Task: estimate the r2SCAN result for lanthanum hafnium platinum germanide (La2HfPt4Ge3) in P-4m2.
Answer: states at the Fermi level per eV per atom of its element (La 5d) 0.81, states at the Fermi level per eV per atom of its element (La 4f) 0.12, states at the Fermi level per eV per atom of its element (Hf 5d) 1.05, states at the Fermi level per eV per atom of its element (Pt 5d) 0.34, states at the Fermi level per eV per atom of its element (Ge 4s) 0.060 and states at the Fermi level per eV per atom of its element (Ge 4p) 0.42

Q: What does r2SCAN give for Y3Au3Ga8 intermetallic in C2/m?
A: The states at the Fermi level per eV per atom of its element (Y 4d) is 0.69, the states at the Fermi level per eV per atom of its element (Au 5d) is 0.12, the states at the Fermi level per eV per atom of its element (Ga 4s) is 0.073 and the states at the Fermi level per eV per atom of its element (Ga 4p) is 0.22.